compound	case	theory	remark	result
Ge(100)-(2×1), with one F on each dimer atom	etch step (*Ge)2(*GeF)GeF + HF(g) → (*Ge)2GeF2 + *GeHF (HF breaking the Ge-Ge dimer bond), 1.28 nm² cell	transition-state theory on HSE06-D3(BJ)//r2SCAN+rVV10	r2SCAN+rVV10 missed its lab check on barriers	log10 of the rate of crossing the barrier in s⁻¹ (from the gas at 1 Torr, per free site, 25 °C) -12.9; log10 of the rate of crossing the barrier in s⁻¹ (from the gas at 1 Torr, per free site, 250 °C) -5.9; log10 of the rate of crossing the barrier in s⁻¹ (from the gas at 1 Torr, per free site, 600 °C) -2.2; log10 of the rate constant of crossing the barrier in s⁻¹ (from the adsorbed state, 25 °C) -8.3; log10 of the rate constant of crossing the barrier in s⁻¹ (from the adsorbed state, 250 °C) 0.9; log10 of the rate constant of crossing the barrier in s⁻¹ (from the adsorbed state, 600 °C) 5.7
H-terminated Si(100)-(2×1), one H per dimer atom	etch step (*Si)2SiF2 + HF(g) → (*Si)SiF3 + *SiH (HF breaking the Si-Si back bond; once the site has reacted with 1 HF), surface area of 1.18 nm² per cell	transition-state theory on ωB97M-V//r2SCAN+rVV10 with a CCSD(T) cluster correction	r2SCAN+rVV10 missed its lab check on barriers	log10 of the rate of crossing the barrier in s⁻¹ (from the gas at 1 Torr, per free site, 25 °C) -22.7; log10 of the rate of crossing the barrier in s⁻¹ (from the gas at 1 Torr, per free site, 250 °C) -11.7; log10 of the rate of crossing the barrier in s⁻¹ (from the gas at 1 Torr, per free site, 600 °C) -5.8; log10 of the rate constant of crossing the barrier in s⁻¹ (from the adsorbed state, 25 °C) -17.2; log10 of the rate constant of crossing the barrier in s⁻¹ (from the adsorbed state, 250 °C) -4.7
hydrogen-covered silicon (001)-2×1 surface with a single subsurface germanium atom immediately under the reacting site	reaction Si2H6(g) + H* → SiH3* + SiH4(g) (exchange with a surface group; the molecule's Si atom gives one of its own H atoms to the leaving group, and takes the surface's) at a surface Si atom, A = 2.36 nm² per surface cell	transition-state theory on HSE06-D3(BJ)//r2SCAN+rVV10	not checked against measurements	log10 of the rate of crossing the barrier in s⁻¹ (from the gas at 1 Torr, per free site, 400 °C) -8.1; log10 of the rate of crossing the barrier in s⁻¹ (from the gas at 1 Torr, per free site, 600 °C) -5.6; log10 of the rate of crossing the barrier in s⁻¹ (from the gas at 1 Torr, per free site, 800 °C) -4.0; log10 of the rate of crossing the barrier in s⁻¹ (from the gas at 1 Torr, per free site, 1000 °C) -2.9; log10 of the rate constant of crossing the barrier in s⁻¹ (from the adsorbed state, 400 °C) -1.1; log10 of the rate constant of crossing the barrier in s⁻¹ (from the adsorbed state, 600 °C) 2.0
α-quartz SiO2(0001) with 9.7 F per nm²	etch step (*O)SiF3 + CF2(g) → SiF3-CF2-*O (CF2 inserting into the Si-O back bond; once the site has reacted with 1 HF), 1.44 nm² cell	transition-state theory on rev-vdW-DF2//r2SCAN+rVV10	r2SCAN+rVV10 missed its lab check on barriers	log10 of the rate of crossing the barrier in s⁻¹ (from the gas at 1 Torr, per free site, 25 °C) -15.8; log10 of the rate of crossing the barrier in s⁻¹ (from the gas at 1 Torr, per free site, 250 °C) -8.9; log10 of the rate of crossing the barrier in s⁻¹ (from the gas at 1 Torr, per free site, 600 °C) -5.1; log10 of the rate constant of crossing the barrier in s⁻¹ (from the adsorbed state, 25 °C) -8.3; log10 of the rate constant of crossing the barrier in s⁻¹ (from the adsorbed state, 250 °C) -0.5